Calculated properties

an isolated pair of neutral Cr and Zn atoms, lowest electronic state found, head-on collision, by centre-of-mass energy
functional: scalar-relativistic r2SCAN
remark: not checked against measurements
distance of closest approach (at 1000 eV): 0.525 Å
distance of closest approach (at 3000 eV): 0.3698 Å

K–Cd pair (neutral atoms, isolated), lowest-energy state found, zero impact parameter, as a function of c.m. collision energy
functional: scalar-relativistic ωB97M-V
remark: not checked against measurements
distance of closest approach (at 1000 eV): 0.591 Å
distance of closest approach (at 3000 eV): 0.4006 Å

H–Pt pair (neutral atoms, isolated), lowest-energy state found, zero impact parameter, as a function of c.m. collision energy
functional: scalar-relativistic CCSD(T)
remark: not checked against measurements
distance of closest approach (at 300 eV): 0.3741 Å
distance of closest approach (at 1000 eV): 0.225 Å
distance of closest approach (at 3000 eV): 0.1313 Å

Ag–Te pair (neutral atoms, isolated), lowest-energy state found, zero impact parameter, as a function of c.m. collision energy
functional: scalar-relativistic LDA
remark: not checked against measurements
distance of closest approach (at 1 eV): 1.931 Å
distance of closest approach (at 3 eV): 1.852 Å
distance of closest approach (at 10 eV): 1.688 Å
distance of closest approach (at 30 eV): 1.479 Å
distance of closest approach (at 100 eV): 1.221 Å
distance of closest approach (at 300 eV): 0.979 Å

an isolated pair of neutral O and Lu atoms, lowest electronic state found, head-on collision, by centre-of-mass energy
functional: scalar-relativistic CCSD(T)
remark: not checked against measurements
distance of closest approach (at 1 eV): 1.350 Å
distance of closest approach (at 3 eV): 1.312 Å
distance of closest approach (at 10 eV): 1.215 Å
distance of closest approach (at 30 eV): 1.060 Å
distance of closest approach (at 100 eV): 0.856 Å
distance of closest approach (at 300 eV): 0.669 Å

Tc–W pair (neutral atoms, isolated), lowest-energy state found, zero impact parameter, as a function of c.m. collision energy
functional: scalar-relativistic PBE0
remark: not checked against measurements; lacks spin-orbit coupling, which matters here
distance of closest approach (at 1 eV): 1.660 Å
distance of closest approach (at 3 eV): 1.612 Å
distance of closest approach (at 10 eV): 1.504 Å
distance of closest approach (at 30 eV): 1.354 Å
distance of closest approach (at 100 eV): 1.145 Å

O–Si pair (neutral atoms, isolated), lowest-energy state found, zero impact parameter, as a function of c.m. collision energy
functional: scalar-relativistic LDA
remark: not checked against measurements
distance of closest approach (at 1 eV): 1.113 Å
distance of closest approach (at 3 eV): 1.090 Å
distance of closest approach (at 10 eV): 1.027 Å
distance of closest approach (at 30 eV): 0.916 Å
distance of closest approach (at 100 eV): 0.722 Å
distance of closest approach (at 300 eV): 0.4965 Å

O–Au pair (neutral atoms, isolated), lowest-energy state found, zero impact parameter, as a function of c.m. collision energy
functional: scalar-relativistic ωB97M-V
remark: not checked against measurements
distance of closest approach (at 1 eV): 1.504 Å
distance of closest approach (at 3 eV): 1.435 Å
distance of closest approach (at 10 eV): 1.301 Å
distance of closest approach (at 30 eV): 1.129 Å
distance of closest approach (at 100 eV): 0.904 Å
distance of closest approach (at 300 eV): 0.697 Å

C–Br pair (neutral atoms, isolated), lowest-energy state found, zero impact parameter, as a function of c.m. collision energy
functional: scalar-relativistic Hartree-Fock
remark: not checked against measurements
distance of closest approach (at 1000 eV): 0.3814 Å
distance of closest approach (at 3000 eV): 0.2337 Å

Li–Ba pair (neutral atoms, isolated), lowest-energy state found, zero impact parameter, as a function of c.m. collision energy
functional: scalar-relativistic Hartree-Fock
remark: not checked against measurements
distance of closest approach (at 1000 eV): 0.3464 Å
distance of closest approach (at 3000 eV): 0.2108 Å

Na–Ba pair (neutral atoms, isolated), lowest-energy state found, zero impact parameter, as a function of c.m. collision energy
functional: scalar-relativistic CCSD(T)
remark: not checked against measurements
distance of closest approach (at 10 eV): 1.754 Å
distance of closest approach (at 30 eV): 1.393 Å
distance of closest approach (at 100 eV): 1.024 Å
distance of closest approach (at 300 eV): 0.771 Å
distance of closest approach (at 1000 eV): 0.527 Å
distance of closest approach (at 3000 eV): 0.3521 Å

Ar–Cr pair (neutral atoms, isolated), lowest-energy state found, zero impact parameter, as a function of c.m. collision energy
functional: scalar-relativistic MP2
remark: not checked against measurements; less sure, as one determinant describes the pair poorly
distance of closest approach (at 10 eV): 1.543 Å

Zn–Y pair (neutral atoms, isolated), lowest-energy state found, zero impact parameter, as a function of c.m. collision energy
functional: scalar-relativistic PBE0
remark: not checked against measurements
distance of closest approach (at 1000 eV): 0.607 Å
distance of closest approach (at 3000 eV): 0.4244 Å

pair of neutral Hf atoms in vacuum, lowest-energy state found, zero impact parameter, as a function of c.m. collision energy
functional: scalar-relativistic Hartree-Fock
remark: not checked against measurements
distance of closest approach (at 300 eV): 0.972 Å
distance of closest approach (at 1000 eV): 0.747 Å
distance of closest approach (at 3000 eV): 0.570 Å

C–Mo pair (neutral atoms, isolated), lowest-energy state found, zero impact parameter, as a function of c.m. collision energy
functional: scalar-relativistic LDA
remark: not checked against measurements
distance of closest approach (at 1 eV): 1.247 Å
distance of closest approach (at 3 eV): 1.213 Å
distance of closest approach (at 10 eV): 1.128 Å
distance of closest approach (at 30 eV): 0.994 Å
distance of closest approach (at 100 eV): 0.802 Å
distance of closest approach (at 300 eV): 0.603 Å

Kr–Os pair (neutral atoms, isolated), lowest-energy state found, zero impact parameter, as a function of c.m. collision energy
functional: scalar-relativistic Hartree-Fock
remark: not checked against measurements; lacks spin-orbit coupling, which matters here
distance of closest approach (at 1 eV): 2.667 Å
distance of closest approach (at 3 eV): 2.182 Å
distance of closest approach (at 10 eV): 1.804 Å
distance of closest approach (at 30 eV): 1.498 Å
distance of closest approach (at 100 eV): 1.192 Å